Simulation summary

wurtzite gallium mononitride (space group P6_3mc), Mn_Ga–Ca_Ga, charge +1, spin 1, about Cs symmetry, nucleus: Mn with 4 N at 1.73 to 1.83 Å, part of the defect and with the most spin by DD-PBE0 on HSE06 geometries (remark: not checked against measurements) -> C_Q(⁵⁵Mn) 16.4 MHz